RbCaH3 (space group Pm-3m) was studied in AFQMC on cohesion (against r2SCAN), where its correction by AFQMC to the cohesive energy equals -0.03 eV per atom.
delta-Mg(BH4)2 was studied in AFQMC on cohesion (against r2SCAN), where its correction by AFQMC to the cohesive energy equals -0.03 eV per atom.
delafossite AgAlO2 (space group R-3m) was studied in AFQMC on cohesion (against r2SCAN), where its correction by AFQMC to the cohesive energy equals -0.05 eV per atom.
Within AFQMC on cohesion (against r2SCAN), K2NaCuH6 (space group I4/mmm, No. 139) is found to have a correction by AFQMC to the cohesive energy of -0.07 eV per atom.